First-principles data

| Crystal | Symmetry | Functional | Remark | Result |
|---|---|---|---|---|
| Nb2 Pt1 Zn1 | Pmmm | r²SCAN | - | elastic constant (C11) 369 GPa; elastic constant (C12) 140 GPa; elastic constant (C13) 93.8 GPa; elastic constant (C22) 292 GPa; elastic constant (C23) 176 GPa; elastic constant (C33) 291 GPa |
| Nb2 Ta1 Te6 | C2/m | r2SCAN+rVV10 | - | elastic constant (C11) 50.2 GPa; elastic constant (C12) 28.2 GPa; elastic constant (C13) 22.9 GPa; elastic constant (C22) 105 GPa; elastic constant (C23) 23.3 GPa; elastic constant (C33) 107 GPa |
| Cu3 Nb1 Se2 Te2 | Cmm2 | r2SCAN+rVV10 | - | elastic constant (C11) 88.5 GPa; elastic constant (C12) 24.3 GPa; elastic constant (C13) 21.4 GPa; elastic constant (C22) 68.8 GPa; elastic constant (C23) 19.5 GPa; elastic constant (C33) 77.9 GPa |
| Y2PdCu | P21/m | r²SCAN | - | elastic constant (C11) 114 GPa; elastic constant (C12) 69.9 GPa; elastic constant (C13) 60.1 GPa; elastic constant (C22) 112 GPa; elastic constant (C23) 66.8 GPa; elastic constant (C33) 101 GPa |
| In1 Sc1 Zn2 | Cmcm | r²SCAN | elastically unstable | elastic constant (C11) 150 GPa; elastic constant (C12) 48.3 GPa; elastic constant (C13) 45.7 GPa; elastic constant (C22) 107 GPa; elastic constant (C23) 66.7 GPa; elastic constant (C33) 137 GPa |
| Ag4 Al4 Sr3 | I-43m | r²SCAN | elastically unstable | elastic constant (C11) 100 GPa; elastic constant (C12) 33.2 GPa; elastic constant (C44) -1.6 GPa |
| Ba1 F4 Fe1 | Cmc21 | r2SCAN+U | - | elastic constant (C11) 144 GPa; elastic constant (C12) 40.5 GPa; elastic constant (C13) 54.3 GPa; elastic constant (C22) 75.1 GPa; elastic constant (C23) 39.9 GPa; elastic constant (C33) 69.6 GPa |
| Au1 La1 Si3 Y1 | Fmmm | r²SCAN | - | elastic constant (C44) 54.0 GPa; elastic constant (C55) 71.3 GPa; elastic constant (C66) 64.9 GPa |
| Ag1 Ga4 Zn5 | R-3m | r²SCAN | - | elastic constant (C11) 84.9 GPa; elastic constant (C12) 69.3 GPa; elastic constant (C13) 60.3 GPa; elastic constant (C33) 166 GPa; elastic constant (C44) 42.5 GPa; elastic constant (C14) -5.0 GPa |
| IrSbS4 | C2/m | r2SCAN+rVV10 | - | elastic constant (C44) 63.8 GPa; elastic constant (C55) 38.8 GPa; elastic constant (C66) 22.1 GPa; elastic constant (C15) -21.8 GPa; elastic constant (C25) -7.2 GPa; elastic constant (C35) -49.7 GPa |
| O9 P2 Ti2 | P-1 | r²SCAN | - | elastic constant (C45) 5.2 GPa; elastic constant (C46) 6.3 GPa; elastic constant (C56) -3.3 GPa |
| shandite Co3InSnS2 | - | r²SCAN | - | elastic constant (C11) 230 GPa; elastic constant (C12) 69.7 GPa; elastic constant (C13) 61.3 GPa; elastic constant (C33) 183 GPa; elastic constant (C44) 68.4 GPa; elastic constant (C14) -15.0 GPa |